First-principles data

Crystal; Symmetry; Method; 400–700 nm absorption cross section per volume of a sphere in water in the small-particle limit [μm²/μm³]; 700–1350 nm absorption cross section per volume of a sphere in water in the small-particle limit [μm²/μm³]
Ir₂SrTi₂; I4/mmm; DFT-r2SCAN; 13; 6.4
Co₃Hf₂Si₄; Cmce; DFT-r2SCAN; 13; 5.2
SbSn₃Ta₁₂; Pmmm; DFT-r2SCAN; 11; 4.3
Co₂HfIn; Fm3̄m; DFT-r2SCAN; 12; 5.8
CaNiAl2; Cmcm; DFT-r2SCAN; 20; 7.2
LaAuIn6; P4/mmm; DFT-r2SCAN; 11; 4.0
Al₅Mg₂Y; I4/mmm; DFT-r2SCAN; 8.9; 3.3
BaScZn₄; P6/mmm; DFT-r2SCAN; 21; 5.7
VCrMnRu; F-43m; DFT-r2SCAN; 7.8; 3.3
Y5Pd4Ge6; Immm; DFT-r2SCAN; 13; 5.4
Ir₇Pt; Fm3̄m; DFT-r2SCAN; 7.3; 1.8
nickel monoaluminide; P2₁3; DFT-r2SCAN; 13; 5.3
Au₅Zn₃; P4/mmm; DFT-r2SCAN; 23; 1.4
La2Tc2Br; P63/mmc; r2SCAN+rVV10; 11; 3.9
PdTlY; P6̄2m; DFT-r2SCAN; 15; 6.0
MnSc₃Te₂Zr₃; P6̄2m; DFT-r2SCAN; 16; 5.2